DFT results

| crystal | symmetry | case | method | remark | calculated bandgap energy [eV] |
|---|---|---|---|---|---|
| tetragonal ZnSnBi₂ | P4/mmm | - | PBEsol | doubtful: it relaxed to a cell whose proportions differ from the given one's by over 8% | 0.0 |
| orthorhombic CBrN | Pmmn | - | evGW@r²SCAN | - | 9.7 |
| trigonal Hf₃Ta₂CrN₆ | P3m1 | - | PBEsol+SOC | - | 0.0 |
| SbSe2 | C2/m | -1% biaxial strain in the (001) plane | DD-RSH-CAM | - | 1.1 |
| tetragonal Ba₂CaNAs | P4/mmm | - | PBEsol+D3 | - | 0.0 |
| trigonal SnGeSSe₃ | P3m1 | +2.4% biaxial strain in the (0001) plane, other dimensions held | r²SCAN+D3(BJ) | - | 0.4 |
| HgInPb | C2/m | - | HSE06 | - | 0.0 |
| orthorhombic FePtNi₄ | Cmmm | +4.5% biaxial strain in the (100) plane, other dimensions held | r2SCAN | - | 0.0 |
| triclinic C₁₈H₄I₄N₄S₄ | P1̄ | at 2 GPa | M06-HF | - | 7.0 |
| half-Heusler TiPtGe | F-43m | +1.5% uniaxial strain along [110], other dimensions held | TASK | - | 1.1 |
| rhombohedral AgScSeS | R3m | on the lattice of AgInSeS | r2SCAN | - | 1.5 |
| Co2NiCu2 | R-3m | - | PBEsol | - | 0.0 |
| tetragonal AsH₄Br | P4/nmm | - | EV93 | - | 4.3 |
| orthorhombic Co₅GaC₂ | Immm | +1% biaxial strain in the (001) plane | HSE06 | - | 0.0 |
| cubic RhRu₇ | Fm3̄m | - | HSE06 | - | 0.0 |
| orthorhombic YC | Cmcm | - | HISS | - | 0.0 |